According to DFT (r2SCAN), the (110) surface of Nb2VMo in Fm-3m (8.9 Å film) has an average nearest-neighbor distance of 2.664 Å, a slab thickness between the outermost nuclei of 6.639 Å and a minimum distance between any two atoms of 2.648 Å. At the DFT (r2SCAN) level, SrCoSi (100) in P4/nmm (t_film = 3.9 Å) shows an average nearest-neighbor distance of 2.394 Å, a slab thickness between the outermost nuclei of 2.906 Å and a minimum distance between any two atoms of 2.144 Å. At the DFT (r2SCAN) level, IrPd3As8 (0001) in R-3 (t_film = 3.5 Å) shows an average nearest-neighbor distance of 2.538 Å, a slab thickness between the outermost nuclei of 1.608 Å and a minimum distance between any two atoms of 2.511 Å. According to DFT (r2SCAN), Bi3AsSe3 (010) in P2_1/m (t_film = 6.3 Å) has an average nearest-neighbor distance of 2.728 Å, a slab thickness between the outermost nuclei of 4.095 Å and a minimum distance between any two atoms of 2.515 Å. According to DFT (r2SCAN), Ti3TaAl2C2 (11-20) in P3m1 (t_film = 4.6 Å) has an average nearest-neighbor distance of 2.214 Å, a slab thickness between the outermost nuclei of 3.055 Å and a minimum distance between any two atoms of 2.006 Å. According to DFT (r2SCAN), MgRh3In2 (010) in Cmmm (t_film = 13.4 Å) has an average nearest-neighbor distance of 2.711 Å, a slab thickness between the outermost nuclei of 11.57 Å and a minimum distance between any two atoms of 2.655 Å. According to DFT (r2SCAN), VMo (110) in Pm-3m (t_film = 6.4 Å) has an average nearest-neighbor distance of 2.609 Å, a slab thickness between the outermost nuclei of 4.310 Å and a minimum distance between any two atoms of 2.576 Å. At the DFT (PBEsol) level, Hg2InSe (110) in C2/m (t_film = 7.8 Å) shows an average nearest-neighbor distance of 2.785 Å, a slab thickness between the outermost nuclei of 7.459 Å and a minimum distance between any two atoms of 2.674 Å. At the DFT (r2SCAN) level, SrHg3 (0001) in P6_3/mmc (t_film = 7.6 Å) shows an average nearest-neighbor distance of 3.281 Å, a slab thickness between the outermost nuclei of 5.447 Å and a minimum distance between any two atoms of 3.162 Å. At the DFT (r2SCAN) level, the (11-20) surface of CuSiAsS in R3m (7.5 Å film) shows an average nearest-neighbor distance of 2.212 Å, a slab thickness between the outermost nuclei of 6.323 Å and a minimum distance between any two atoms of 2.075 Å. At the DFT (r2SCAN) level, the (010) surface of MgHf2O5 in Cmcm (10.3 Å film) shows an average nearest-neighbor distance of 1.971 Å, a slab thickness between the outermost nuclei of 9.556 Å and a minimum distance between any two atoms of 1.861 Å. At the DFT (r2SCAN) level, Sn3AsTe2 (110) in I4/mmm (t_film = 9.1 Å) shows an average nearest-neighbor distance of 2.892 Å, a slab thickness between the outermost nuclei of 6.397 Å and a minimum distance between any two atoms of 2.769 Å. According to DFT (PBEsol), ScMnSi (100) in P4/nmm (t_film = 9.4 Å) has an average nearest-neighbor distance of 2.485 Å, a slab thickness between the outermost nuclei of 7.373 Å and a minimum distance between any two atoms of 2.362 Å. According to hybrid DFT (HSE06), CaZnAs (010) in C2/m (t_film = 6.3 Å) has an average nearest-neighbor distance of 2.623 Å, a slab thickness between the outermost nuclei of 4.459 Å and a minimum distance between any two atoms of 2.434 Å. According to DFT (r2SCAN), V4WRu (100) in Cmmm (t_film = 10.5 Å) has an average nearest-neighbor distance of 2.548 Å, a slab thickness between the outermost nuclei of 8.507 Å and a minimum distance between any two atoms of 2.512 Å. At the DFT (r2SCAN) level, RuPt (10-11) in R-3m (t_film = 7.0 Å) shows an average nearest-neighbor distance of 2.616 Å, a slab thickness between the outermost nuclei of 6.202 Å and a minimum distance between any two atoms of 2.537 Å. According to DFT (PBEsol), InAu2Sb (100) in Pmmn (t_film = 4.4 Å) has an average nearest-neighbor distance of 2.759 Å, a slab thickness between the outermost nuclei of 3.822 Å and a minimum distance between any two atoms of 2.754 Å. At the DFT (r2SCAN) level, the (11-20) facet of SrGe2 (strontium digermanide) in R-3m (t_film = 4.1 Å) shows an average nearest-neighbor distance of 2.625 Å, a slab thickness between the outermost nuclei of 2.252 Å and a minimum distance between any two atoms of 2.354 Å. At the DFT (r2SCAN) level, the (10-11) surface of Nb6Cr7 in R-3m (8.3 Å film) shows an average nearest-neighbor distance of 2.434 Å, a slab thickness between the outermost nuclei of 7.322 Å and a minimum distance between any two atoms of 2.020 Å. According to DFT (r2SCAN), B20 nickel monosilicide (001) (t_film = 8.9 Å) has an average nearest-neighbor distance of 2.309 Å, a slab thickness between the outermost nuclei of 7.626 Å and a minimum distance between any two atoms of 2.258 Å. At the DFT (PBEsol) level, the (010) surface of FeCr2S4 in C2/m (4.7 Å film) shows an average nearest-neighbor distance of 2.153 Å, a slab thickness between the outermost nuclei of 3.897 Å and a minimum distance between any two atoms of 2.000 Å. According to hybrid DFT (HSE06), K2SCl4Br2 (101) in I4/m (t_film = 5.7 Å) has an average nearest-neighbor distance of 2.549 Å, a slab thickness between the outermost nuclei of 3.087 Å and a minimum distance between any two atoms of 2.307 Å. At the DFT (r2SCAN) level, BaPd5Ga2 (100) in Immm (t_film = 9.9 Å) shows an average nearest-neighbor distance of 2.572 Å, a slab thickness between the outermost nuclei of 8.609 Å and a minimum distance between any two atoms of 2.376 Å. At the DFT (r2SCAN) level, D024 ZrPt3 (0001) (t_film = 6.9 Å) shows an average nearest-neighbor distance of 2.792 Å, a slab thickness between the outermost nuclei of 4.578 Å and a minimum distance between any two atoms of 2.773 Å. According to DFT (r2SCAN), La2Pd6Sn (10-11) in P-3m1 (t_film = 11.6 Å) has an average nearest-neighbor distance of 2.709 Å, a slab thickness between the outermost nuclei of 10.70 Å and a minimum distance between any two atoms of 2.600 Å. At the DFT (PBEsol) level, tetragonal double perovskite barium holmium tantalate (100) (t_film = 5.9 Å) shows an average nearest-neighbor distance of 2.068 Å, a slab thickness between the outermost nuclei of 4.901 Å and a minimum distance between any two atoms of 1.842 Å. According to DFT (r2SCAN), the (001) surface of YbNiGa in Pnma (3.7 Å film) has an average nearest-neighbor distance of 2.436 Å, a slab thickness between the outermost nuclei of 2.764 Å and a minimum distance between any two atoms of 2.334 Å. According to r2SCAN+D3(BJ), a 2D slab of Sn3S2Se4 in C2/m (1-layer) has an average nearest-neighbor distance of 2.630 Å, a distance between the outermost atomic planes of 3.249 Å, a lattice parameter a of 3.770 Å and a b lattice parameter of 19.54 Å. At the DFT (r2SCAN) level, CdInSbS (11-20) in R3m (t_film = 11.0 Å) shows an average nearest-neighbor distance of 2.594 Å, a slab thickness between the outermost nuclei of 9.864 Å and a minimum distance between any two atoms of 2.467 Å. At the DFT (r2SCAN) level, Nb4WSi3 (101) in I4/mcm (t_film = 4.5 Å) shows an average nearest-neighbor distance of 2.563 Å, a slab thickness between the outermost nuclei of 2.875 Å and a minimum distance between any two atoms of 2.405 Å. According to DFT (r2SCAN), tetragonal perovskite SrNbO3 (100) in I4/mcm (t_film = 5.7 Å) has an average nearest-neighbor distance of 2.038 Å, a slab thickness between the outermost nuclei of 4.880 Å and a minimum distance between any two atoms of 1.857 Å. According to DFT (r2SCAN), the (110) surface of La3Ag2Zn in P4/mmm (10.6 Å film) has an average nearest-neighbor distance of 3.141 Å, a slab thickness between the outermost nuclei of 8.193 Å and a minimum distance between any two atoms of 3.112 Å.